Q: What does r2SCAN+rVV10 give for P21/m MoTe2(001) on P63/mmc K3Sb(10-10), fit 2 (remark: this method failed a lab check: work of separation)?
A: The W_sep is 0.394 J m-2.

Q: What does r2SCAN+rVV10 give for cubic BaF2(111) covered by cubic LaB6(111)?
A: The shortest distance across the interface is 1.59 Å and the dipole-induced potential shift at the interface is 1.03 eV.